First-principles data

formula	system	method	remark	formation energy of the added H (relative to H2 at 0 K, uncorrected) [eV]
short-circuited TiN(111)/Al$_{0.67}$Sc$_{0.33}$N(0001)/TiN(111) capacitor with a wurtzite film and Ti-terminated electrodes	8 cation planes thick, ordered alloy with zigzag chains of the rarer cation, rock-salt TiN strained to fit the film, abrupt single-domain model, polarized from bottom to top, with one added H atom in the layer of cation plane 4 from the bottom, one per 55 Å², neutral cell	LDA on r²SCAN+rVV10 geometries	not checked against measurements; the electrode is strained by up to 5.6%	1.04